Simulation summary

D024 HfPd3 (space group P63/mmc), neutral Pd-on-Hf antisite (site 2 of 2), 32-atom cell, Hf-rich by GGA-PBEsol → formation energy E_f 4.63 eV
CaO (burnt lime), (001) slab, 4.8 Å film by HSE06@PBE → calculated smallest direct gap 4.010 eV [lab value: bulk CaO (NaCl type, Fm-3m): smallest direct gap = 6.88 eV (single crystal, 2 K, direct gap at X point)]
Al₂AsInP₂ (space group P3m1, trigonal), S-for-P substitution (next to 4 Al), 1 in 8 by GGA-PBEsol → ΔE_sub 0.16 eV
Ge₂NiPd (space group P2₁/m, monoclinic) by PET-OMat-S (machine-learned potential) → lowest ω_opt(Γ) (< 0 if imaginary) 86.49 cm^-1
Cr3Si-type AlMo₃, Ge-for-Al substitution, 1 in 8 by GGA-PBE → mean density of states in a window of roughly ±0.4 eV centred on EF 0.472 states/eV per atom
RuY₃ (010) (space group Pnma, orthorhombic), 4.5 Å film by r²SCAN → vacuum work function 2.77 eV
hexagonal trisodium antimonide (0001), 14.3 Å film by r²SCAN → calculated bandgap 1.03 eV [lab value: Na3Sb (hexagonal, Na3As type, P63/mmc): band gap = 1.1 eV (n-type)]
CdMgTe₄Zn₂ (space group Cm, monoclinic) by PBE0@PBE → calculated bandgap 2.78 eV
AlIn₃N₆Sc₂ (space group Pm, monoclinic), neutral N-site vacancy (next to 1 Al, 3 In and 2 Sc), 24-atom cell, from the pure elements by r²SCAN → formation energy E_f 3.06 eV
CdKN₂Y (space group P4̄m2, tetragonal) by MACE-MPA-0 (machine-learned potential) → V/N 23.4 Å³/atom
ordered W₀.₇₅Mo₀.₂₅O₃ (space group P4, tetragonal), neutral W-site vacancy (site 2 of 3), 32-atom cell by GGA-PBEsol → maximum spin magnetic moment on a single atom 0.891 Bohr magnetons
Ge₂O₈TiZr (space group Immm, orthorhombic) by MACE-MPA-0 (machine-learned potential) → bulk modulus B0 193 GPa
AlAs₆In₅ (space group Cm, monoclinic), neutral interstitial Al, 36-atom cell, from the pure elements by PET-OMAD-S+D3(BJ) (machine-learned potential) → formation energy E_f 1.80 eV
trigonal tellurium (0001), 18.0 Å film by GGA-PBEsol → vacuum work function 5.10 eV [lab value: Te (P3121): work function = 4.73 eV (thermal work function)]
6R-tantalum disulphide, two-dimensional crystal, 1 layer by PBE+D3(BJ) → cleavage energy Ecl 0.68 J/m²
W2S3Te (space group Pmn21), sheet, 1 layer by optB88-vdW (remark: doubtful) → EA 4.44 eV